According to PBEsol+D3, fluorite-type SiO2 (space group Fm-3m) has a ΔE relative to P41212 of 909.3 meV atom⁻¹.